DFT results

hybrid DFT (HSE06) run on an As dangling bond (backed by two Ga and one As) near the interface of Al2O3 on As-terminated GaAs(001), 1.6 Å into the GaAs from interface 2, the lower As-terminated (001) face of GaAs against Al2O3, total charge 0, reaction: As-H + H2O → As-OH + H2 (remark: one path at one site in one model; a route with other bond changes is lower; an end point may not be fully relaxed; more than one step, with one saddle converged; a lower spin state wasn't relaxed; not checked against measurements) finished: ETS − EFS = 2.11 eV